Calculations on a substrate-free ZrO2 film 8 cation layers thick, cut parallel to the (100) plane of the tetragonal P42/nmc crystal (indexed with a = 3.6 Å, b = 3.6 Å, c = 5.2 Å, coverage of 3 HF per 37 Å² on each surface) with PBEsol on r2SCAN+rVV10 geometries (remark: not checked against measurements; it may have no barrier to the lower form; rough, as the bare film leaves this phase; only metastable) yield an energy change from the bare film (per HF taken up, negative if favorable) of -1.554 eV.
With HSE06 on r2SCAN+rVV10 geometries, we obtain for a Pca2_1 Hf0.5Zr0.5O2 (011) slab in vacuum (8 cation layers) (polar c axis, alternating Hf/Zr planes, Cl⁻ and H⁺ added to the positive and negative faces respectively, 1 of each per 37 Å² surface cell) (remark: not checked against measurements; rough, as the bare film leaves this phase) an energy change from the bare film (per pair of charges put on the faces, taking up HCl, negative if favorable) of -1.158 eV.